| Crystal | Space group | System | experimental value | Theory | Remark | Result |
|---|---|---|---|---|---|---|
| K₄InBr₅ | I4/m, #87 | - | - | PBEsol+D3 | - | CBM effective mass 0.51 m_e |
| V2W | Fd-3m | Fe substituting for W, 25% Fe | - | DFT-PBEsol | - | DOS within ~0.4 eV of E_F 0.858 states/eV per atom; spin polarisation near the Fermi level 17.86 %; total magnetic moment per cell 2.626 μB; maximum atom-resolved spin moment 2.325 μB |
| BaTiH₄(112̄0) surface | R3̄m, #166 | slab thickness = 8.6 Å | - | DFT (LDA) | - | DOS within ~0.2 eV of E_F 0.374 states/eV per atom |
| Nb₅Fe(100) surface | Cmmm, #65 | slab thickness = 6.8 Å | - | MS-B86bl | doubtful: it includes the strain energy of another functional's geometry | surface formation energy 2.27 J/m^2 |
| AlTe | Fm3̄m, #225 | - | - | PET-OMat-S (machine-learned potential) | - | incompressibility 53 GPa |
| LiAuH₂(112̄0) surface | R3̄m, #166 | slab thickness = 4.7 Å | - | HSE12 | - | electron affinity χ 2.96 eV |
| 6R-TaS₂ | R3m, #160 | Ta-site Pb (Pb_Ta) (site 2 of 2), substitution level 1/8 | - | PET-MAD-S 1.6 (machine-learned potential) | doubtful: it includes the strain energy of another functional's geometry | substitutional energy 4.46 eV |
| ordered Cd₀.₇₅Hg₀.₂₅S | P4̄m2, #115 | S-site I (I_S) (next to 4 Cd), substitution level 1/16 | - | PET-OMat-S+D3(BJ) (machine-learned potential) | - | substitutional energy 0.41 eV |
| SrCo₂GeN | Cmcm, #63 | - | - | PET-OMat-S (machine-learned potential) | - | G_H 66.04 GPa; Hill-averaged Young's modulus 166.0 GPa; Poisson's ratio from the Hill-averaged bulk and shear moduli 0.257; longitudinal wave velocity of the polycrystalline aggregate 5.522 km s⁻¹; polycrystalline transverse sound velocity 3.159 km s⁻¹; Debye temperature from elastic wave velocities 427.0 K |
| TaFeAs | Pnma, #62 | - | - | DFT (LDA) | - | DOS within ~0.4 eV of E_F 0.566 states/eV per atom |
| VWGe₄(110) surface | C2/m, #12 | slab thickness = 6.1 Å | - | DFT-r2SCAN | - | surface formation energy 1.64 J/m^2 |
| Mg₂Hf₂Pt₃ | R3̄m, #166 | - | - | DFT-HSE06 | - | calculated VBM–CBM gap 0.00 eV |
| CaHfIr(100) surface | P4/nmm, #129 | slab thickness = 11.2 Å | - | vdW-DF-C09 | - | DOS within ~0.2 eV of E_F 0.983 states/eV per atom |
| TiCrC | R3m | (11-20) surface, 5.9 Å film | - | MACE-MPA-0 (machine-learned potential) | - | surface formation energy 2.66 J/m^2 |
| In2PSb | P3m1 | neutral P vacancy (site 1 of 3), 36-atom cell, from the pure elements | - | DFT-PBEsol | - | E_form 1.72 eV |
| CuInSn | - | (101) surface slab, film thickness ~11 Å, {111}-oriented with respect to the parent cubic axes | - | DFT-PBEsol | doubtful | DOS within ~0.2 eV of E_F 0.376 states/eV per atom |
| Rb4HfTe4 | I-42m | (110) surface, 10.5 Å film | - | DFT-HSE06 | - | calculated smallest direct gap 3.034 eV |
| PdCl₂ | - | neutral Pd-on-Cl antisite (Pd_Cl) in a sheet, calculated in a cell of 36 atoms | - | DFT-r2SCAN | doubtful | ionisation energy 6.34 eV |
| In₂AlAs₂Sb(010) surface | Cm, #8 | slab thickness = 10.8 Å | - | TPSS | - | ionisation energy 4.86 eV |
| AgCu₃In | P1̄, #2 | neutral In-on-Cu antisite (In_Cu) (site 4 of 4), 30-atom host supercell, chemical potentials taken from the elemental phases | - | SG4 | doubtful: it includes the strain energy of another functional's geometry | E_form 0.18 eV |
| CaRuGa₂ | R3̄m, #166 | - | - | DFT-r2SCAN | - | unit-cell edge length a 4.196 Å; unit-cell parameter c 15.79 Å |
| MoBr₃ | Pmmn, #59 | neutral interstitial Cu atom (Cuᵢ), calculated in a cell of 32 atoms | - | rVV10 | doubtful | total magnetic moment per cell 0.001 μB; maximum atom-resolved spin moment 1.798 μB |
| Mg₅GaSn | P4/mmm, #123 | - | - | SG4 | doubtful | DOS within ~0.4 eV of E_F 0.286 states/eV per atom |
| Hf₆Si₂P | P31m, #157 | neutral Si-on-P antisite (Si_P), calculated in a cell of 54 atoms | - | DFT-HSE06 | - | DOS within ~0.4 eV of E_F 0.245 states/eV per atom |
| Y₄SiSeS₂ | P2/m, #10 | S-site N (N_S) (site 1 of 2), dopant: N, 25% | - | DFT-PBEsol | - | DOS within ~0.4 eV of E_F 0.317 states/eV per atom |
| SiO₂ | Cc, #9 | Si-site Ge (Ge_Si) (site 2 of 2), substitution level 1/16 | undoped SiO2 (phase not stated): band gap 9.0 eV (300 K) | mTASK | - | calculated largest energy gap near the Fermi level 8.129 eV; calculated gap between the highest occupied and lowest unoccupied levels 8.129 eV |
| Ga₄BAs₃Sb₂ | R3m, #160 | neutral As vacancy defect (v_As) (site 1 of 3), calculated in a cell of 40 atoms | - | BEEF-vdW | doubtful: the moment doesn't fit the electron count, so bands are partly filled on this k-mesh | calculated gap between the highest occupied and lowest unoccupied levels 0.000 eV |
| ordered HfS₁.₅Se₀.₅ | P3m1, #156 | Hf-site Ta (Ta_Hf) (site 4 of 4), substitution level 1/12 | - | HSE06+D3(BJ) | doubtful | total magnetic moment per cell 0.500 μB; maximum atom-resolved spin moment 0.209 μB |
| Y₂Sc₂CSb₂ | I4/mmm, #139 | Sb-site Ge (Ge_Sb), substitution level 1/10 | - | DFT-r2SCAN | - | substitutional energy 0.36 eV |
| HfZrSn | P4/nmm | - | - | r²SCAN+rVV10 | - | DOS within ~0.2 eV of E_F 0.698 states/eV per atom |
| Mg₃ZnIn(100) surface | C2/m, #12 | slab thickness = 10.0 Å | - | DFT-r2SCAN | - | surface formation energy 0.63 J/m^2 |
| ordered In₀.₈Al₀.₂P₀.₂As₀.₈ | I4̄m2, #119 | - | - | DFT-r2SCAN | - | V/N 26.7 Å^3/atom |